Simulation summary

## free pair of neutral tantalum and tungsten atoms, lowest electronic state found, the interaction energy over the bare nuclei's repulsion
scalar-relativistic r2SCAN results
remark: not checked against measurements; lacks spin-orbit coupling, which matters here
screening function (1.8 Å apart): -2.53e-05
screening function (2 Å apart): -8.91e-05

## Si(100)-2×1 fully covered by F-Si-Si-F dimers, one impact of a neutral 5 eV Cl atom, incident along the normal, on a line that passes 1.31 Å from Si 2.5 Å below the top and 0.63 Å from Si 3.9 Å below the top, slab at 0 K
r²SCAN results
remark: not checked against measurements; one trajectory, not a mean
lasting energy change (of the relaxed slab holding the Cl and whatever left it, at rest, over the untouched slab and the free projectile): -2.08 eV

## amorphous TiO2 network, reaction Ti-O + NH3 → Ti-NH2 + H-O of one molecule with one Ti-O bond, at one 1.92 Å bond picked as typical, with the attacked Ti bonded to 6 O, and the leaving O to 3 Ti at angles of 97° and 155° to the bond
PBE0-D3(BJ) on r2SCAN+rVV10 geometries results
remark: barely checked against measurements; a learned potential made the glass; other bonds change too; probably about 0.2 eV too low, to judge by coupled cluster on molecules; the search is unsure in glasses with a metal; the attacked bond doesn't fully break
transition-state energy (relative to the free gas and the empty glass): 1.98 eV
activation barrier (from the molecule's lowest state beside the bond): 0.44 eV

## amorphous SiO2 with 4.1 OH per nm², C atom (in a molecule with no bond to the surface; bonded to H, 2 C and Hf; one of 8 alike) of intact adsorbed Hf(MeCp)2Me(OMe), coverage 0.69 per nm²
r2SCAN on r2SCAN+rVV10 geometries results
remark: one small patch, and a learned potential made the glass; the surface is metastable, as it has a lower form
Bader charge of C (ground state): -0.09 e
Bader charge of C (with the core hole, counting its charge): -1.28 e
adsorbate's gain of Bader electrons with the core hole (which overstates the charge transfer): 0.06
range of the initial-state C 1s shifts over the like atoms (highest less lowest): 0.22 eV

## α-GeTe [R3m], Ga on Ge's site, in the growth that favours it most, with chemical potentials relative to the elements of -0.83 eV for Ga and 0 eV for Ge
r2SCAN+rVV10 with HSE06 band edges results
remark: not checked against measurements
formation energy with Fermi level at valence band top (charge +1): 0.92 eV
formation energy with Fermi level at valence band top (charge -1): 0.78 eV
formation energy with Fermi level in mid gap: 0.42 eV

## gas-phase dissociation Ru(allyl)Cl(CO)2 → Ru(allyl)(CO)2 + Cl
r2SCAN-D4//ωB97X-D3(BJ) results
remark: not checked against measurements
bond dissociation energy at 0 K: 3.20 eV

## a-Al2O3 (7.2 OH/nm²), reaction O-H* + Mo(NtBu)2(NMe2)2 → O-Mo(NtBu)2(NMe2)* + HNMe2 (Mo(NtBu)2(NMe2)2 = bis(tert-butylimido)bis(dimethylamido)molybdenum) at a full inhibitor layer of bis(dimethylamino)dimethylsilane (bound by SiMe2(NMe2)2 + H* → SiC4H12N* + C2H7N; 1.8 per nm²), 1.11 nm² cell
ωB97M-V//r2SCAN+rVV10 results
remark: not checked against measurements; one patch of a glass that a learned potential made; the slab has a lower form
reaction energy (from the separated reactants to the adsorbed products): -0.40 eV

## gaseous CF2I, name: difluoroiodomethyl radical
ωB97X-D3(BJ) results
harmonic wavenumber (mode 1 of 6 in ascending order): 273 cm-1
harmonic wavenumber (mode 2 of 6 in ascending order): 288 cm-1
harmonic wavenumber (mode 3 of 6 in ascending order): 544 cm-1
harmonic wavenumber (mode 4 of 6 in ascending order): 642 cm-1
harmonic wavenumber (mode 5 of 6 in ascending order): 1176 cm-1
harmonic wavenumber (mode 6 of 6 in ascending order): 1221 cm-1

## tetragonal molybdenum disilicide [I4/mmm, no. 139], unsupported 1.13-nm-thick nanosheet with (110) faces, made, 5 atomic layers, with 5.6 O atoms/nm² adsorbed in an ordered layer on the top face, 300 K, current along [1-1-1]
PBEsol on rescaled r2SCAN geometries results
remark: not checked against measurements
ballistic conductance per width: 4.23 G₀/nm
ballistic conductance per cross-sectional area: 0.290 ×10¹⁵ S/m²
ratio to the bulk's ballistic conductance per area: 1.86
ratio to the bulk's conductivity (at the same constant relaxation time): 1.09
ratio to the clean film's ballistic conductance (along the same crystal direction): 0.847

## bulk solid Y2O3 [Ia-3], etch reaction 1/2 Y2O3(s) + 3 H(Me2amd)(g) → Y(Me2amd)3(g) + 1.5 H2O(g) (Me2amd = N,N'-dimethylacetamidinate)
r2SCAN+rVV10 results
overall reaction energy per atom removed: 2.19 eV

## gas-phase DI process e⁻ + GeF(OH)3 → 2e⁻ + GeF(OH)2⁺ + OH
PBE0-D3(BJ)//ωB97X-D3(BJ) results
remark: not checked against measurements
thermochemical threshold energy at 0 K: 12.71 eV

## m-HfO2 (010) slab in vacuum (P21/c, 6 cation layers), with 2 × (O added as a peroxide) on each face per 26 Å² cell
r2SCAN on r2SCAN+rVV10 geometries results
remark: not checked against measurements
surface energy (mean of both faces, relative to the crystal and free O2 at 0 K): 1.65 J/m2
energy relative to the bulk monoclinic (P21/c) phase and free O2 at 0 K: 453.1 meV per cation
energy change from the bare film (per O added as a peroxide, taking up O2, negative if favorable): 0.074 eV
magnitude of the difference between its faces' vacuum levels: 0.01 eV

## gas-phase reaction In(nacnac) → In + nacnac, nacnac: N,N'-dimethyl-2,4-pentanediiminato
PBE0-D3(BJ) results
In-N distance to the leaving ligand in the reactant: 2.258 Å
total Wiberg-Mayer bond order to the leaving ligand: 1.12
Bader charge on the leaving ligand in the reactant: -0.62 e
electronic dissociation energy to unrelaxed fragments: 387 kJ/mol

## a 5-atom Ti cluster on monolayer 1T-HfS2, unreacted with the surface
rev-vdW-DF2 results
remark: the same calculation in r2SCAN+rVV10 missed its lab check
energy of the heaped or upright form less the flat-lying form: 0.10 eV

## O atom elimination from RuO4 upon gas-phase electron capture to leave the RuO3⁻ anion
r2SCAN-D4//ωB97X-D3(BJ) results
remark: not checked against measurements
thermochemical threshold energy at 0 K: 1.58 eV

## wurtzite aluminum nitride [P63mc, no. 186], C_N center, charge -1, no free-carrier scattering, 1e20 defects/cm³, averaged over directions
HSE06 (partly with r2SCAN force constants) + T-matrix and Boltzmann transport results
remark: the same calculation in r2SCAN missed its lab check on dopants that give free carriers; the change in the bonds probably reaches beyond the atoms calculated
lattice thermal conductivity at 300 K (with only the defect's mass change): 339 W/(m K)

## NbRh3 [P63/mmc], r2SCAN structure
r2SCAN+SOC + Boltzmann transport with a constant mean free path results
remark: the same calculation in r2SCAN missed its lab check; may not be converged
ordinary weak-field Hall coefficient at 295 K (negative if electron-like) (field along a): 0.441 ×10⁻¹⁰ m³/C
ordinary weak-field Hall coefficient at 295 K (negative if electron-like) (field along c): 2.90 ×10⁻¹⁰ m³/C
ordinary weak-field Hall coefficient at 295 K (negative if electron-like) (averaged over directions): 1.26 ×10⁻¹⁰ m³/C

## hexagonal gallium nitride [P63mc, no. 186], Zr substituting for Ga at an extrinsic stacking fault (ESF) on (0001), charge +1
HSE06 on r2SCAN geometries results
remark: not checked against measurements
segregation energy (on the site nearest the fault plane, negative if bound, from the side of the polar fault on which the guest's energy is lower): 0.232 eV
segregation energy (on the lowest site near the fault, negative if bound, from the side of the polar fault on which the guest's energy is lower): 0.035 eV

## low-density amorphous structure of InGaZnO4 at 5.53 grams per cubic centimetre, In atom (bonded to 4 O and 1 H; to 5 O without the defect; 2.45 Å from the defect) at an O vacancy holding two H (charge 0; as two H on metals; the missing O was bonded to 4 In; nearest metals In at 2.1 Å, In at 2.3 Å, In at 2.3 Å, In at 2.5 Å and Zn at 3.5 Å)
r²SCAN results
remark: not checked against measurements; a learned potential made the glass; the structure isn't a minimum in HSE06; with the core hole its sign may differ
initial-state In 1s binding-energy shift (relative to its element's mean in the defect-free film): 0.14 eV
initial-state In 1s binding-energy shift (relative to the same atom without the defect): 0.34 eV

## amorphous mixed oxide of indium, gallium and zinc in the atomic proportions 2:1:1, Ga atom (bonded to 4 O; 3.45 Å from the defect) at an O vacancy (charge 0; the missing O was bonded to 2 In and 2 Zn; nearest metals In at 1.3 Å, In at 1.8 Å, Zn at 2.3 Å, Zn at 2.7 Å and Ga at 3.5 Å)
r²SCAN results
remark: not checked against measurements; a learned potential made the glass; includes a lasting rearrangement of the glass; with the core hole its sign may differ
initial-state Ga 1s binding-energy shift (relative to its element's mean in the defect-free film): 0.56 eV
initial-state Ga 1s binding-energy shift (relative to the same atom without the defect): 0.41 eV

## oxidation of the Ge–Si bond in the SiGe cluster model Ge(SiH3)(OH)2-SiH3 by H2O2 in aqueous solution, no further explicit waters, etchant at 1 mol/L, one-step oxidation
ωB97M-V/SMD//B3LYP-D4 results
remark: this method missed its lab check; probably too high, as this functional overestimates saddles with a long O-O bond
electronic energy of the transition state relative to the separated reactants (Ge-O forms, Si-O forms, Ge-Si breaks, O-O breaks and H transfer): 118.0 kJ/mol

## the gas-phase dissociation ZrCl3(OSiMe3) → ZrCl2(OSiMe3) + Cl
ωB97M-V//ωB97X-D3(BJ) results
remark: not checked against measurements
bond dissociation energy at 0 K: 5.01 eV

## one strontium atom on a suspended hexagonal BN single layer containing a double vacancy
r2SCAN+rVV10 results
remark: this method missed its lab check
binding energy (at its deepest site, against the free atom, positive if bound): 6.45 eV
energy relative to the free atom (at the transition state for passing through): -2.70 eV
energy relative to bulk Sr (at its deepest site): -4.47 eV
energy relative to bulk Sr (at the transition state for passing through): -0.72 eV
energy relative to an adatom on the pristine sheet (at its deepest site): -6.23 eV
energy relative to an adatom on the pristine sheet (at the transition state for passing through): -2.47 eV

## adsorbate layer of CHC on Al3Ta(110) with Al termination, 1.4 nm² cell
r2SCAN+rVV10//rev-vdW-DF2 results
remark: not checked against measurements; the surface itself rearranges; at best metastable in rev-vdW-DF2; may be far too high, as forms that rebuild the surface were set aside
mean formation energy per adsorbate (8.6 per nm², against CH4(g) and H2(g)): 3.77 eV

## amorphous In-Ga-Zn oxide (In:Ga:Zn = 5:1:3), O atom (of those within 4 Å) whose 1s level changes most at an O vacancy (charge +2)
HSE06 ΔSCF on r2SCAN geometries results
remark: not checked against measurements; a learned potential made the glass; some sites aren't minima in HSE06; some sites include a lasting rearrangement of the glass
scatter (1σ) of the core-level O 1s binding-energy shift (over 16 sites): 0.34 eV

## bimolecular surface step from Al(N(CH3)2)3* + TiI4* to Al(N(CH3)2)3I* + TiI3* on Al3Ti(110) terminated by Al atoms
r2SCAN+rVV10//rev-vdW-DF2 results
remark: this method puts whole depositions too far uphill; may include the slab's own magnetism
reaction energy (each species adsorbed separately): 0.46 eV

## amorphous mixed oxide of indium, gallium and zinc in the atomic proportions 3:1:2, O atom (bonded to 3 In and 1 Ga; 2.99 Å from the defect) at an O vacancy (charge 0; the missing O was bonded to 3 In; nearest metals In at 1.8 Å, In at 1.8 Å, In at 2.1 Å, Ga at 3.6 Å and Zn at 3.7 Å)
HSE06 on r2SCAN geometries results
remark: such values missed their lab check; a learned potential made the glass
quadrupole coupling C_Q of ¹⁷O: 1.59 MHz

## bare (110) face of RuAl, C atom (bonded to H and 2 C, and to Ru of the surface; one of 2 alike) of intact adsorbed (2,4-dimethylpentadienyl)(ethylcyclopentadienyl)ruthenium, coverage 1.00 per nm²
RPBE ΔSCF on r2SCAN+rVV10 geometries results
remark: its lab check passed, but had no case like this; partly dissociated, with a bond stretched by over 18%
core-level C 1s binding energy (from the Fermi level, calibrated to one measured line): 284.20 eV

## ScHCl2 adsorbed on Al/Sc-terminated Al3Sc(111)
rev-vdW-DF2 results
Sc-H bond length within the adsorbate: 2.07 Å

## tetragonal niobium trialuminide [I4/mmm, no. 139], O_i center, under 1 bar each of H2O and H2, if no compound forms
r²SCAN results
remark: not checked against measurements
log10 of the solubility in O atoms per host atom (100 °C): -11.8
log10 of the solubility in O atoms per host atom (400 °C): -7.4
log10 of the solubility in O atoms per host atom (800 °C): -5.2

## wurtzite AlN:Be (12.5% of cation sites) with compensating N vacancies (4.17% of N sites), stress-free, one quasi-random Al42Be6N46 cell
LDA results
static permittivity perpendicular to c (at fixed strain): 8.01
static permittivity along c (at fixed strain): 9.68

## reaction Rh(acac)3* → Rh(CH3C(O)CHC(CH2)O)(acac)2* + H* on Rh(111) precovered with 5.1 H per nm², 1.57 nm² cell, acac: acetylacetonate
optB88-vdW//rev-vdW-DF2 results
remark: the same calculation in rev-vdW-DF2 missed its lab check on clean surfaces' barriers
activation barrier from the adsorbed reactant: 0.55 eV
energy of the transition state less that on the clean surface, both relative to the gas: 0.14 eV